At the DFT-PBE level, the (11-20) surface of Si2GeSn in P3m1 (8.1 Å film, hydrogen-capped) shows a computed smallest direct gap of 1.927 eV.
At the DFT-PBE level, tetragonal In3AlCu2Ni2 in I4mm, tetragonal shows a density of 8.196 g/cm³, a mean distance to the nearest neighbour of 2.657 Å, a lattice constant a of 4.441 Å, a lattice constant c of 12.65 Å, a mean distance from Al to its 14 nearest neighbours of 2.855 Å and a mean distance from In to its 14 nearest neighbours of 2.927 Å.
At the DFT-r2SCAN level, monoclinic AlCu3 in P2_1/m, monoclinic shows a lattice constant a of 4.230 Å, a lattice constant b of 2.765 Å, a lattice constant c of 8.579 Å and a β of the conventional cell of 102.5 °.
At the r²SCAN+rVV10 level, Sn2S3Se in P3m1 shows a computed widest gap near the Fermi level of 0.895 eV and a computed gap between filled and empty levels of 0.895 eV.
At the DFT-PBEsol level, a substitutional Ge impurity at the Si site (Ge_Si) (next to 4 Hf and 4 Si) in C49 hafnium disilicide (12.5% Ge-doped) shows a density of states within about 0.4 eV of the Fermi level of 0.259 states/eV per atom.
According to DFT-r2SCAN, the (10-10) surface of ZrN in P63/mmc (5.5 Å film) has a density of states within about 0.2 eV of the Fermi level of 0.350 states/eV per atom.
According to rev-vdW-DF2, a sheet of monoclinic PdPtSe2S2 in Pc, monoclinic (2L) has a computed band gap of 0.55 eV.
According to PET-OMAD-S (machine-learned potential), a sheet of In3Sb3Se2STe6 (remark: doubtful: the cell and its end members may not have kept one structure) has an energy of mixing from InSbSeTe2 and InSbSTe2 as such sheets of -0.663 meV/atom.
According to DFT-HSE06, monoclinic SnGeSeTe in Cm, monoclinic (remark: doubtful: the gap is so narrow that the bands may be crossed or inverted) has a computed band gap of 0.14 eV.
At the HSEsol level, a neutral Ga vacancy defect (Vac_Ga) in monoclinic GaIn2YN4 in Cm, monoclinic (cell size N_atoms = 32) shows a computed gap between filled and empty levels of 1.044 eV, a net spin moment of the cell of 3 μB and a largest spin moment on one atom of 0.627 μB.
As measured, Pt (Fm-3m) has a plasma energy of 5.15 eV (fcc, optical). At the SCAN level, face-centered cubic platinum shows a density of states within about 0.4 eV of the Fermi level of 1.383 states/eV per atom, a Drude plasma energy (mean over directions) of 9.319 eV and a resistivity times mean free path, ρλ (mean over directions) of 3.456 10⁻¹⁶ Ω m².
According to DFT-PBE, tetragonal ZnMgO2 in P4/mmm, tetragonal has a volume of 10.0 Å³/atom.